{"compound": "K1 S3 Zr2", "space_group": "P-3m1", "method": "r2SCAN meta-GGA", "rigidity modulus [GPa]": 42, "E [GPa]": 107}
{"compound": "SbO2(OH)·H2O", "space_group": "Pc", "method": "r2SCAN+rVV10", "rigidity modulus [GPa]": 49, "E [GPa]": 119}